formula & symmetry & theory & remark & result \\
\hline
monoclinic Sr$_{2}$PbO$_{8}$H$_{8}$ & P2$_{1}$/c, monoclinic & r2SCAN meta-GGA & - & calculated minimum direct energy gap 3.11 eV; calculated electronic band gap E$_{g}$ with SOC included 3.13 eV \\
triclinic Mn$_{2}$MgCuBa$_{2}$F$_{14}$ & P-1, triclinic & r2SCAN+U & - & calculated minimum direct energy gap 1.55 eV \\
rhombohedral InNa$_{2}$RbBr$_{6}$ & R3, rhombohedral & HSE06 hybrid DFT & - & calculated minimum direct energy gap 4.01 eV; calculated electronic band gap E$_{g}$ with SOC included 3.80 eV; calculated lowest direct energy gap with spin–orbit effects 3.84 eV \\
orthorhombic HgNdRbTe$_{3}$ & Cmcm, orthorhombic & HSE06 hybrid DFT & 4f levels left out & calculated minimum direct energy gap 1.63 eV; calculated electronic band gap E$_{g}$ with SOC included 1.41 eV; calculated lowest direct energy gap with spin–orbit effects 1.41 eV \\
rhombohedral TmTlSe$_{2}$ & R-3m, rhombohedral & GW (G0W0 from r2SCAN) & 4f levels left out & calculated minimum direct energy gap 3.16 eV; quasiparticle residue at the top of the valence band 0.79; Z factor at the conduction band edge 0.81; calculated electronic band gap E$_{g}$ with SOC included 1.95 eV; calculated lowest direct energy gap with spin–orbit effects 3.00 eV \\
monoclinic Sr$_{5}$BaS$_{6}$ & C2/m, monoclinic & GW (G0W0 from r2SCAN) & - & calculated minimum direct energy gap 4.64 eV; quasiparticle residue at the top of the valence band 0.78; Z factor at the conduction band edge 0.83; calculated electronic band gap E$_{g}$ with SOC included 4.22 eV; calculated lowest direct energy gap with spin–orbit effects 4.60 eV \\
orthorhombic Na$_{2}$FrBS$_{3}$ & Pmmn, orthorhombic & HSE06 hybrid DFT & - & calculated minimum direct energy gap 3.56 eV; calculated electronic band gap E$_{g}$ with SOC included 3.45 eV; calculated lowest direct energy gap with spin–orbit effects 3.56 eV \\
monoclinic MoLi$_{2}$KF$_{6}$ & C2, monoclinic & HSE06 hybrid DFT & - & calculated minimum direct energy gap 4.61 eV \\